{"compound": "Cl adatom on Mo(321) precovered with 9.0 Cl atoms per nm²", "system": "simulation cell of 1.11 nm² in the surface plane", "method": "rev-vdW-DF2", "remark": "the layer rearranges into a higher form than its reference, and a lower one may exist", "minimum bond length from adsorbed-species chlorine to surface molybdenum [Å]": 2.41}